- TlBiTe2 in R-3m: SevenNet-0 (machine-learned potential) formation energy per atom -0.3 eV/atom